Simulation summary

Calculations on ordered Zn0.5Hg0.5Se0.5Te0.5 (space group P3m1, No. 156) with DFT-HSE06 yield a computed direct gap E_g,dir of 0.198 eV.

Calculations on ordered Al0.5In0.5P (space group Cm, No. 8) with PET-OMAD-S (machine-learned potential) yield an isotropic shear modulus μ (Hill approximation) of 34.15 GPa, a Hill-averaged Young's modulus of 88.74 GPa, a maximum phonon frequency at Γ (simulation cell) of 415.7 cm⁻¹, a ΔE_mix vs. P63mc InP and P63mc AlP of 14.62 meV/atom, a Poisson's ratio (Voigt–Reuss–Hill average) of 0.299 and a Vickers hardness (empirical model) of 5.157 GPa.

Calculations on Al2AsSb (space group P3m1) (-1.2% biaxial strain in the (10-10) plane) with DFT-PBEsol (remark: without LO-TO splitting) yield an ω_max(Γ) of 363 cm⁻¹.

With MACE-MPA-0+D3(BJ) (machine-learned potential), we obtain for AgHg2InSeS3 (space group Cm) a cell volume per atom of 26.1 Å^3/atom.

Calculations on MoSiGe (space group P3_212, No. 153) (biaxial ε_∥ = +0.75%, (0001) plane) with PBEsol+DMFT yield a largest screened d-shell local moment in the paramagnetic phase of 0.015 μ_B and a maximum short-time (τ = 0) d-shell moment of 1.700 μ_B.

Calculations on Ag2In2SeSTe2 (space group P1) with DFT-PBEsol yield a lowest zone-centre optic mode frequency (negative when imaginary) of 28.50 cm⁻¹.

Calculations on PtIrSi (space group P4/nmm) with r2SCAN+rVV10 yield a cell volume per atom of 14.8 Å^3/atom.

With PET-MAD-S 1.6 (machine-learned potential), we obtain for Ag2ZnSnSe3S (space group Cm, No. 8) a lowest zone-centre optic mode frequency (negative when imaginary) of 36.65 cm⁻¹.

With DFT-r2SCAN, we obtain for ordered Zn0.5Cd1.5As2O7 (space group C2, No. 5) (remark: doubtful: the cell and its end members may not have kept one structure) a ΔE_mix vs. C2/c Zn2As2O7 and C2/c Cd2As2O7 of 1.832 meV/atom.

With rVV10, we obtain for Pt3S2Se4 (space group P-3m1, No. 164) a cell volume per atom of 20.9 Å^3/atom.

With PET-OMAD-S (machine-learned potential), we obtain for Sr2N2Cl (space group C2/c, No. 15) (at the lattice parameters of Ba2N2Cl) a lowest zone-centre optic mode frequency (negative when imaginary) of 49.54 cm⁻¹.

Calculations on Zr4InN2S (space group P-6m2, No. 187) (at the lattice parameters of Zr4InC2S) with DFT-r2SCAN yield an intrinsic resistivity at 300 K of 41.0 μΩ-cm.